[r2SCAN with HSE06 band edges] B-Nb2O5, interstitial Nb (remark: further charges may be stable): ZPL (h⁺ capture at q = +4) = 3.25 eV, reorganisation energy λ for hole capture by a centre of charge +4 = 1.13 eV, average phonon energy for hole capture in charge state +4 = 66 meV, lower bound on the HR factor for hole capture at charge +4 = 17.0, classical NMP hole-capture barrier (initial charge state +4) = 1.00 eV, luminescence band maximum for radiative capture of a hole by the defect with charge +4 = 2.12 eV
[r2SCAN+rVV10 with HSE06 band edges] MgCdTe2 in Cm, #8, interstitial Cd (remark: further charges may be stable): ZPL (h⁺ capture at q = 0) = 1.56 eV, reorganisation energy λ for hole capture by a centre of charge 0 = 0.25 eV, average phonon energy for hole capture in charge state 0 = 20 meV, luminescence band maximum for radiative capture of a hole by the defect with charge 0 = 1.31 eV, PL FWHM (300 K, hole capture, initial charge 0) = 0.27 eV
[r2SCAN with HSE06 band edges] BaY2Si2O7F2 in P-1, #2, La-for-Ba substitution: ZPL (h⁺ capture at q = 0) = 5.55 eV, reorganisation energy λ for hole capture by a centre of charge 0 = 1.29 eV, average phonon energy for hole capture in charge state 0 = 54 meV, luminescence band maximum for radiative capture of a hole by the defect with charge 0 = 4.26 eV, PL FWHM (300 K, hole capture, initial charge 0) = 0.71 eV
[HSE06] In4As3P in P-43m, As on In's site (remark: further charges may be stable): ZPL (h⁺ capture at q = +1) = 0.42 eV, reorganisation energy λ for hole capture by a centre of charge +1 = 0.21 eV, average phonon energy for hole capture in charge state +1 = 25 meV, lower bound on the HR factor for hole capture at charge +1 = 8.5, classical NMP hole-capture barrier (initial charge state +1) = 0.05 eV